Computed values

[HSEsol] monoclinic strontium copper magnesium oxide Sr7Cu8MgO16 (space group C2/m): density ρ = 5.86 g/cc, ΔE vs. competing phases = 69 meV/atom